{"compound": "(In0.25Gd0.75)2O3", "space_group": "Ia-3", "system": "random solid solution", "method": "r2SCAN", "alloy mixing energy E_mix [meV per atom]": 32.2, "solid-solution interaction parameter W [eV per shared site]": 0.430, "net spin moment ms [Bohr magnetons per atom]": 0.00, "D_calc [g/cc]": 7.51, "volume expansion relative to Vegard's rule [%]": 0.2}
{"compound": "(Sr0.65Ca0.35)2CuO3", "space_group": "Immm", "system": "random solid solution", "method": "r2SCAN", "alloy mixing energy E_mix [meV per atom]": 13.8, "solid-solution interaction parameter W [eV per shared site]": 0.182, "net spin moment ms [Bohr magnetons per atom]": 0.00, "D_calc [g/cc]": 5.10, "volume expansion relative to Vegard's rule [%]": 0.3}
{"compound": "BeTeS (3.1% S)", "space_group": "F-43m", "system": "random solid solution", "method": "r2SCAN", "alloy mixing energy E_mix [meV per atom]": 9.2, "solid-solution interaction parameter W [eV per shared site]": 0.616, "D_calc [g/cc]": 4.97, "volume expansion relative to Vegard's rule [%]": 0.0}
{"compound": "(Sb0.125Bi0.875)2Se3", "space_group": "Pnma", "system": "random solid solution", "method": "r2SCAN+rVV10", "alloy mixing energy E_mix [meV per atom]": 0.4, "solid-solution interaction parameter W [eV per shared site]": 0.008, "D_calc [g/cc]": 7.41, "volume expansion relative to Vegard's rule [%]": 0.1}
{"compound": "Mg0.1Zn0.9SiAs2", "space_group": "I-42d", "system": "random solid solution", "method": "r2SCAN", "alloy mixing energy E_mix [meV per atom]": 3.2, "solid-solution interaction parameter W [eV per shared site]": 0.144, "D_calc [g/cc]": 4.59, "volume expansion relative to Vegard's rule [%]": 0.0}
{"compound": "Ni0.746Pt0.254", "space_group": "Fm-3m", "system": "random solid solution", "method": "r2SCAN", "alloy mixing energy E_mix [meV per atom]": -49.5, "solid-solution interaction parameter W [eV per shared site]": -0.261, "net spin moment ms [Bohr magnetons per atom]": 0.67, "D_calc [g/cc]": 12.96, "volume expansion relative to Vegard's rule [%]": 2.9}
{"compound": "Co0.492Al0.508", "space_group": "Fm-3m", "system": "random solid solution", "method": "r2SCAN", "remark": "The cell didn't keep the structure that is given, since it was strained by 26%, so its values are those of a distorted form", "alloy mixing energy E_mix [meV per atom]": -194.8, "solid-solution interaction parameter W [eV per shared site]": -0.779, "net spin moment ms [Bohr magnetons per atom]": 0.64, "D_calc [g/cc]": 5.70, "volume expansion relative to Vegard's rule [%]": 1.4}
{"compound": "Ba2Mg0.5Zn0.5TeO6", "space_group": "Fm-3m", "system": "random alloy", "method": "r2SCAN", "alloy mixing energy E_mix [meV per atom]": -0.3, "solid-solution interaction parameter W [eV per shared site]": -0.011, "D_calc [g/cc]": 6.68, "volume expansion relative to Vegard's rule [%]": 0.0}